DFT results

[rev-vdW-DF2] MoVSe4 in P-6m2: unit-cell edge length a = 3.311 Å, unit-cell parameter c = 12.81 Å, mass per unit volume = 6.319 g/cm³, mean distance to the closest neighbouring atom = 2.516 Å
[r²SCAN] cubic inverse perovskite Ca3GeO: enthalpy of formation = -1.7 eV per atom
[GGA-PBE] W2MoO9 in Cmmm (remark: without LO-TO splitting): highest-frequency Γ mode without LO–TO splitting = 951 1/cm
[GGA-PBE] K2NaFeF6 in Fm-3m: mass per unit volume = 2.971 g/cm³, mean distance to the closest neighbouring atom = 2.200 Å, unit-cell edge length a = 8.462 Å, average K-site bond length (12 nearest neighbors) = 2.996 Å; vs experiment: a = 8.323 Å (elpasolite, X-ray diffraction)